First-principles data

Calculations on Lu2Au2In (P4/mbm) (grain-boundary-free, perfectly rough surfaces (p = 0), orientationally averaged) with RPBE + a Boltzmann size-effect model (remark: not checked against measurements; its bulk resistivity comes from a calculation that missed its lab check; the phonons aren't converged; the lattice has imaginary phonons at 295 K in one or more functionals) yield a thin-film resistivity at 295 K (5 nm thick) of 65.7 μΩ cm, a thin-film resistivity at 295 K (10 nm thick) of 54.8 μΩ cm, a thin-film resistivity at 295 K (20 nm thick) of 49.4 μΩ cm and a thin-film resistivity at 295 K (50 nm thick) of 46.3 μΩ cm.
Calculations on YCoSi2 (Cmcm) ((110) single crystal, transport along [001], fully diffuse surface scattering (p = 0)) with r²SCAN + a Boltzmann size-effect model (remark: not checked against measurements; its bulk resistivity comes from a calculation that missed its lab check) yield a thin-film resistivity at 295 K (5 nm thick) of 22.8 μΩ cm, a thin-film resistivity at 295 K (10 nm thick) of 19.4 μΩ cm and a thin-film resistivity at 295 K (20 nm thick) of 17.5 μΩ cm.
Calculations on Lu2Ni2In (Cmmm) (top-surface normal (101), J ∥ [10-1], single crystal, p = 0, b > a setting) with r²SCAN + a Boltzmann size-effect model (remark: not checked against measurements; its bulk resistivity comes from a calculation that missed its lab check) yield a thin-film resistivity at 295 K (5 nm thick) of 28.5 μΩ cm, a thin-film resistivity at 295 K (10 nm thick) of 19.7 μΩ cm and a thin-film resistivity at 295 K (20 nm thick) of 15.2 μΩ cm.
With r²SCAN + a Boltzmann size-effect model, we obtain for HfAu3 (Pmmn) (top-surface normal (111), J ∥ [10-1], single crystal, p = 0, b > a setting) (remark: not checked against measurements; its bulk resistivity comes from a calculation that missed its lab check) a thin-film resistivity at 295 K (5 nm thick) of 48.7 μΩ cm, a thin-film resistivity at 295 K (10 nm thick) of 38.4 μΩ cm and a thin-film resistivity at 295 K (20 nm thick) of 33.1 μΩ cm.
Calculations on C14 YOs2 (single-crystalline, (0001) top surface, in-plane current with I ⟂ [11-20], specularity parameter p = 0 at all surfaces) with PBEsol + a Boltzmann size-effect model (remark: not checked against measurements; its bulk resistivity comes from a calculation that missed its lab check; the phonons aren't converged; the lattice has imaginary phonons at 295 K in one or more functionals; the mean free path is too short for Boltzmann transport to be reliable) yield a thin-film resistivity at 295 K (5 nm thick) of 96.3 μΩ cm, a thin-film resistivity at 295 K (10 nm thick) of 91.2 μΩ cm and a thin-film resistivity at 295 K (20 nm thick) of 88.7 μΩ cm.
With r²SCAN + a Boltzmann size-effect model, we obtain for CaNiIn4 (Cmcm) ((110) single crystal, transport along [001], fully diffuse surface scattering (p = 0)) (remark: not checked against measurements; its bulk resistivity comes from a calculation that missed its lab check) a thin-film resistivity at 295 K (5 nm thick) of 34.9 μΩ cm, a thin-film resistivity at 295 K (10 nm thick) of 25.6 μΩ cm and a thin-film resistivity at 295 K (20 nm thick) of 20.3 μΩ cm.
With PBEsol + a Boltzmann size-effect model, we obtain for TaIr (Pmma) (single-crystalline, (010) top surface, in-plane current with I ⟂ [001], specularity parameter p = 0 at all surfaces) (remark: not checked against measurements; its bulk resistivity comes from a calculation that missed its lab check; the lattice has imaginary phonons at 295 K in one or more functionals) a thin-film resistivity at 295 K (5 nm thick) of 53.1 μΩ cm, a thin-film resistivity at 295 K (10 nm thick) of 49.0 μΩ cm and a thin-film resistivity at 295 K (20 nm thick) of 47.0 μΩ cm.